Calculated properties

1. InZr5 (space group No. 65): PBEsol elastic Debye temperature θ_D 263.6 K
2. FeBa3N3 (space group No. 176), substitutional P on the N site, 1/12 substitution: HSE06 (remark: doubtful: it includes the strain energy of another functional's geometry) substitutional energy -0.16 eV
3. SnMoTi (space group No. 139): r²SCAN DOS within ~0.4 eV of E_F 0.753 states/eV per atom
4. RbNaPtAs2 (space group Cmcm), Si substituting for As, 1 in 16: PET-OMat-S (machine-learned potential) substitutional energy 0.53 eV
5. Ga5NAs4 (space group No. 44), (100) face, 7.7 Å thick layer: BEEF-vdW ionization potential 5.44 eV
6. VNiO4 (space group No. 12), (001) face, 18.0 Å thick layer: HSE06 ionization potential 7.68 eV
7. B4PAs2Sb (space group No. 160), (11-20) face, 3.4 Å thick layer: HISS+SOC computed VBM–CBM gap 2.40 eV
8. Fe2Pt4Ni3 (space group C2/m), neutral Fe-on-Ni antisite (next to 4 Fe and 8 Pt), 36-atom cell, from the pure elements: MACE-MPA-0 (machine-learned potential) defect formation enthalpy ΔH_f 0.01 eV